Calculated properties

monoclinic intermetallic TiTaWMo [Pm, No. 6] / HSE12s / theoretical bandgap 0.00 eV
O [P42/mnm], at 4.5 GPa / rVV10 / net magnetic moment μ 1.00 μB/atom
monoclinic SiSeS [P2/m, No. 10] / HSE06+D3 / ρ_calc 3.845 g cm⁻³ / mean distance to the closest neighbouring atom 2.342 Å / avg. distance from S to its 3 NNs 2.312 Å / avg. distance from Se to its 3 NNs 2.420 Å; vs experiment: SiSeS (phase not stated): density 2.63 g/cm³ (orthorhombic, shock-synthesised)
tetragonal Li5AuO2Te [P4/mmm, No. 123] / hybrid DFT (HSE06) / theoretical minimum vertical band gap 1.919 eV
orthorhombic intermetallic TaZr2Mn [Immm, No. 71] / MACE-MPA-0 (machine-learned potential) / volume per atom 18.1 Å3/atom
monoclinic KAgB2O4 [Cm, No. 8] / DFT-LDA (remark: doubtful) / reciprocal of the direction-averaged inverse hole effective mass 3.068 m₀
monoclinic copper mercury scandium telluride CuHg2ScTe4 [Cm, No. 8] / DFT (r2SCAN) / CBM effective mass 0.11 m₀
Rb3RhH6 [Fm-3m], -0.8% uniaxial strain along [110] / DFT (PBEsol) / softest optical mode frequency at q = 0 (negative if unstable) 76.40 1/cm / orientationally averaged electronic relative permittivity εr,∞ 3.563 / isotropically averaged refractive index n(λ → ∞) 1.888